Li2GeMoN4 [I-4, no. 82] was studied in MACE-MPA-0 (machine-learned potential), where its shear modulus (Hill average) equals 41.31 GPa, its Young's modulus (Hill average) equals 104.8 GPa, its elastic constant C11 equals 101.8 GPa, its elastic constant C12 equals 43.19 GPa, its elastic constant C13 equals 69.24 GPa and its elastic constant C33 equals 137.1 GPa.
Within LDA, GaAlInB2N5 [Cm, no. 8] is found to have a mean electron mass of 0.42 electron masses.